Crystal; Space group; Case; Method; Mean nearest-neighbor separation [angstrom]; Mean Zn-site bond distance (CN = 6) [angstrom]
Pb4Zn2SnTe7; R3m; on the lattice of Pb4Cd2SnTe7; GGA-PBEsol; 3.040; 2.981